Calculated properties

monoclinic hafnium oxide, interstitial O, net spin 1 μB at charge +1 and 0 μB at charge 0 | HSE06 (remark: such values missed their lab check) | Franck–Condon shift d$_{FC}$ in charge state 0, from the geometry of charge state +1: 1.79 eV
α-quartz SiO2 (P3221), Hf on Si's site next to a vacancy of O, net spin 0 μB at charge +2 and 1 μB at charge +1, in a metastable form at charge +2 | r2SCAN (remark: a lower electronic state was found; one charge is never the lowest (negative U); such values missed their lab check) | Franck–Condon shift d$_{FC}$ in charge state +2, from the geometry of charge state +1: 3.39 eV | Franck–Condon shift d$_{FC}$ in charge state +1, from the geometry of charge state +2: 1.87 eV
silicon (Si), Mn at an interstitial site, net spin 4 μB at charge +1 and 3 μB at charge 0 | r2SCAN (remark: such values missed their lab check) | Franck–Condon shift d$_{FC}$ in charge state +1, from the geometry of charge state 0: 0.07 eV | Huang–Rhys S of the final charge state +1 after a vertical transition at the geometry of charge state 0: 3.4 | effective phonon energy ħΩ in charge state +1, along the +1/0 configuration coordinate: 22 meV | Franck–Condon shift d$_{FC}$ in charge state 0, from the geometry of charge state +1: 0.07 eV | Huang–Rhys S of the final charge state 0 after a vertical transition at the geometry of charge state +1: 3.2 | effective phonon energy ħΩ in charge state 0, along the +1/0 configuration coordinate: 22 meV